According to r²SCAN, L12 PdCu3 [Pm-3m] (-1% biaxial strain parallel to (111)) (remark: without LO-TO splitting) has a top optical phonon of 253 cm⁻¹.
At the PBE level, PbSnSeTe [P4/mmm] shows a volume of 32.2 Å³ per atom.
At the PBE level, Ag3Cu3Sn2 [Pm] (under uniaxial strain of -1% in the [001] direction) shows a volume of 17.0 Å³ per atom.
According to PBEsol, a nanosheet of InGaSe3 (uniaxial strain of +2% in the sheet plane, transverse to the shortest primitive vector, no Poisson relaxation) has a calculated band gap of 0.30 eV.
At the PBE level, a nanosheet of ordered Zr0.5Ti0.5SSe (uniaxial strain of +2% in the sheet plane, transverse to the shortest primitive vector, no Poisson relaxation) shows a calculated band gap of 0.15 eV.
At the MACE-MPA-0 (machine-learned potential) level, HgMnS2 [P3m1] (remark: not the ground state) shows a shear modulus (Hill average) of 12.70 GPa, a Young's modulus (Hill average) of 34.93 GPa, an elastic constant C11 of 62.22 GPa, an elastic constant C12 of 40.21 GPa, an elastic constant C13 of 33.73 GPa and an elastic constant C33 of 80.02 GPa.
According to RPBE, CoNiGeSi [P21] (+3% biaxial strain parallel to (010)) has a density of states within about 0.2 eV of the Fermi level of 0.479 states/eV per atom.
At the PET-MAD-S 1.6 (machine-learned potential) level, NaAuAs [P63/mmc] shows a volume of 23.6 Å³ per atom.
According to PBEsol, Rb2ScAgCl6 [P4/mmm] (under uniaxial strain of +3% in the [110] direction) has a mean transverse strain of -0.603 %.
According to rVV10, GaB3N2P2 [Pmm2] has a calculated smallest direct gap of 1.442 eV.
At the optB86b-vdW level, RuCoNi2Ge4 [Pm] (remark: doubtful: it includes the strain energy of another functional's geometry) shows an energy of formation of -0.27 eV per atom.
At the LDA level, V2TaNbO8 [C2/m] (remark: doubtful) shows a largest spin moment on one atom of 1.438 μB.
At the PBE level, SnSi3 [P-3m1] shows a calculated band gap of 0.00 eV.
At the PBE+U level, CdMnNb2O7 [Ima2] shows a volume of 13.3 Å³ per atom.
At the SevenNet-l3i5 (machine-learned potential) level, Ta2NbN3 [R32] (+0.8% biaxial strain parallel to (10-10)) shows a volume of 11.1 Å³ per atom.
According to PBEsol, CoPdCu [P-3m1] (-0.75% biaxial strain parallel to (0001)) has a lattice constant a of 2.591 Å, a lattice constant c of 12.61 Å, a density of 10.37 g/cm³, a mean distance to the nearest neighbour of 2.546 Å, a shortest distance from Cu to its first shell of neighbours of 2.500 Å and a longest distance from Cu to its first shell of neighbours of 2.640 Å.
At the WC level, Rb3NbO8 [I-42m] (remark: doubtful: it includes the strain energy of another functional's geometry) shows an energy of formation of -1.45 eV per atom.
According to rev-vdW-DF2, BaGeF4 [P4/nmm] has a calculated smallest direct gap of 3.997 eV.
At the r²SCAN level, ordered Ga0.75Al0.25As0.75Sb0.25 [Cm] (under uniaxial strain of +0.8% in the [001] direction) shows a hole mass (harmonic mean over directions) of 0.130 m_e, an energy relative to the unstrained cell of 0.512 meV/atom and a uniaxial stress, positive in tension of 0.891 GPa.
According to PBEsol, Ba2FeNbO6 (barium iron niobate) [P4/mmm] (under uniaxial strain of +3.6% in the [001] direction) (remark: not the ground state) has a net moment of 0.39 μB per atom.
At the PBE+U level, ZnCo2Mn2O8 [C2] shows a volume of 11.4 Å³ per atom.
According to LDA, AgCrSSe [R3m] has a net moment of 0.75 μB per atom.
According to r²SCAN, ordered Hf0.25Zr0.5Ti0.25O2 [C222] (+2.4% biaxial strain parallel to (001)) has a calculated band gap of 3.52 eV.
At the PBEsol level, CSiO4 [I41md] shows an energy of formation of -1.87 eV per atom.